Formula	Space group	Case	measured	Functional	Remark	Result
Al2NbO12Pb4Ta	I4/mmm	-	-	DFT-LDA	-	hole effective mass m_h* harmonically averaged over directions 0.476 m0
Ba2O6TiZr	P4/mmm	shear strain of +1.5% between the [001] and [100] directions	-	DFT (PBEsol)	doubtful	hole effective mass m_h* harmonically averaged over directions 1.265 m0
Mg3CdZn2Se6	P3m1	+3.38% shear strain between [1-100] and [0001]	-	DFT (r2SCAN)	-	hole effective mass m_h* harmonically averaged over directions 0.509 m0; E_strain 1.444 meV/atom; tangential stress 0.531 GPa
BC8 C	-	+1.2% (110) biaxial strain	unstrained C (diamond, Fd-3m): hole mass = 0.75 m_e (298 K)	SCC-DFTB (tight binding)	-	hole effective mass m_h* harmonically averaged over directions 0.634 m0
AlB3N3P	Pmm2	external pressure of 4.5 GPa	-	GFN1-xTB (tight binding)	doubtful	hole effective mass m_h* harmonically averaged over directions 0.502 m0
Ge2MgN4Sn	Cm	-	-	DFT (PBE)	-	hole effective mass m_h* harmonically averaged over directions 0.819 m0
Al2GaN4Sc	Cm	-	-	DFT-LDA	-	hole effective mass m_h* harmonically averaged over directions 2.207 m0
AlB5N6	P-62m	external pressure of 0.5 GPa	-	PBE+D3(BJ)	-	hole effective mass m_h* harmonically averaged over directions 0.906 m0
O5Ta2	Pmmn	under uniaxial strain of -2.25% in the [010] direction	-	DFT (PBE)	-	hole effective mass m_h* harmonically averaged over directions 2.388 m0; E_strain 5.272 meV/atom; uniaxial stress σ (positive in tension) -5.284 GPa
LiSbZn	P63mc	under uniaxial strain of -1.2% in the [010] direction	-	AM05+U	-	hole effective mass m_h* harmonically averaged over directions 0.215 m0
BrMg2P	R3m	-	-	DFT (PBE)	doubtful	hole effective mass m_h* harmonically averaged over directions 0.389 m0
tetragonal Cl6K2Sn	-	-	-	DFT (r2SCAN)	doubtful	hole effective mass m_h* harmonically averaged over directions 1.574 m0
Hf2N2Se	P-3m1	cell parameters taken from Hf2N2S	-	TPSS	-	hole effective mass m_h* harmonically averaged over directions 0.386 m0
ClSSb	Pnma	-	-	r2SCAN+rVV10	-	hole effective mass m_h* harmonically averaged over directions 0.680 m0
AlCoMnTa	F-43m	-	-	rSCAN	-	hole effective mass m_h* harmonically averaged over directions 0.650 m0
BiFe2AlO6	R3	-2.4% biaxial strain in the (0001) plane	-	SCAN	-	hole effective mass m_h* harmonically averaged over directions 1.495 m0; largest local magnetic moment (spin contribution) 3.962 Bohr magnetons
CO8SiSn2	C2	+1% (100) biaxial strain	-	DFT (PBE)	doubtful	hole effective mass m_h* harmonically averaged over directions 6.221 m0
MgO6Zn5	R3	+1.5% (10-10) biaxial strain	-	DFT (PBEsol)	-	hole effective mass m_h* harmonically averaged over directions 0.551 m0; E_strain 2.939 meV/atom; mean in-plane normal stress in the tension-positive convention 2.841 GPa
O6Pb3Se	Cmcm	external pressure of 6 GPa	-	rVV10	-	hole effective mass m_h* harmonically averaged over directions 1.398 m0
TaNbO5	Pm	-1% uniaxial strain along [100]	-	DFT (PBEsol)	doubtful	hole effective mass m_h* harmonically averaged over directions 2.177 m0
Bi2As4SeTe8	Cm	on the lattice of Bi2Sb4SeTe8	-	r2SCAN+rVV10	-	hole effective mass m_h* harmonically averaged over directions 0.491 m0
Tl2Y2S3O	Pm	+2% biaxial strain in the (001) plane, other dimensions held	-	r2SCAN+rVV10	-	hole effective mass m_h* harmonically averaged over directions 0.446 m0
SiO2	Cc	-	-	RPBE	doubtful	hole effective mass m_h* harmonically averaged over directions 2.457 m0
CdCs2O6Se2	R-3m	+0.75% (10-10) biaxial strain	-	DFT (PBE)	doubtful	hole effective mass m_h* harmonically averaged over directions 6.055 m0